DFT results

When rubidium metavanadate (Pbcm, orthorhombic) is calculated with r2SCAN, the formation energy per atom is -2.5 eV per atom.

When Lu$_2$HgS$_4$ (Fd$\bar{3}$m, cubic) is calculated with r²SCAN+rVV10, the formation energy per atom is -1.7 eV per atom.

We ran r2SCAN on LaPtP (P-6m2) and found that its formation energy per atom is -1.6 eV per atom.

When Pr$_2$ThCo$_4$I (P$\bar{6}$m2, hexagonal) is calculated with r2SCAN, the formation energy per atom is -0.4 eV per atom.

When pentavanadium trisilicide (P6$_3$/mcm, hexagonal) is calculated with r2SCAN, the formation energy per atom is -0.6 eV per atom. When V5Si3 (I4/mcm) is measured, the formation enthalpy is -110.4 kcal/mol (298 K).

We ran r²SCAN+U on copper dichromate (C2/c, monoclinic) and found that its formation energy per atom is -1.4 eV per atom.

We ran r²SCAN+rVV10 on Ba2CaB6O12 (R-3) and found that its formation energy per atom is -3.0 eV per atom.

When UNpO$_6$ (Fmmm, orthorhombic) is calculated with r2SCAN, the formation energy per atom is -3.1 eV per atom.

We ran r²SCAN+rVV10 on tantalum dioxychloride (Cmcm, orthorhombic) and found that its formation energy per atom is -2.7 eV per atom.

When sodium orthovanadate (P$\bar{4}$2$_1$c, tetragonal) (nonmagnetic calculation) is calculated with r2SCAN, the formation energy per atom is -2.3 eV per atom. Measurements on Na3VO4 (phase not stated) find a formation enthalpy of -1763.5 kJ/mol (298 K).

When PbScF$_7$ (Imma, orthorhombic) is calculated with r2SCAN, the formation energy per atom is -3.0 eV per atom.

When ZrPtGa (P-62m) is calculated with r2SCAN, the formation energy per atom is -1.1 eV per atom.

When ordered Hg$_{0.5}$Cd$_{0.25}$Zn$_{0.25}$S (I$\bar{4}$, tetragonal) is calculated with r²SCAN+rVV10, the formation energy per atom is -0.5 eV per atom.

When TbCoGa5 (P4/mmm) is calculated with r2SCAN, the formation energy per atom is -0.5 eV per atom.

We ran r2SCAN on Li$_2$EuS$_2$ (P$\bar{3}$m1, trigonal) and found that its formation energy per atom is -1.9 eV per atom.

When RbBiCl4 (P2/c) is calculated with r²SCAN+rVV10, the formation energy per atom is -1.6 eV per atom.

We ran PBE on Nb$_5$As$_4$ (I4/m, tetragonal) and found that its formation energy per atom is -0.6 eV per atom.

When ThPtSn (F-43m) is calculated with r²SCAN+rVV10, the formation energy per atom is -1.2 eV per atom.

We ran r²SCAN+rVV10 on RbBaSrPt (P3m1, trigonal) and found that its formation energy per atom is -0.5 eV per atom.

We ran r²SCAN+rVV10 on W$_2$O$_3$Se$_5$ (Cc, monoclinic) and found that its formation energy per atom is -0.8 eV per atom.

We ran r2SCAN on BaSn$_3$O$_4$ (P$\bar{6}$2c, hexagonal) and found that its formation energy per atom is -1.9 eV per atom.

When ThRhAs (Pnma) is calculated with PBEsol, the formation energy per atom is -1.2 eV per atom.

We ran r²SCAN+rVV10 on LuAgTe$_2$ (P2/m, monoclinic) and found that its formation energy per atom is -1.0 eV per atom.

When Zr$_6$Cu$_{16}$Al$_7$ (Fm$\bar{3}$m, cubic) is calculated with r2SCAN, the formation energy per atom is -0.4 eV per atom.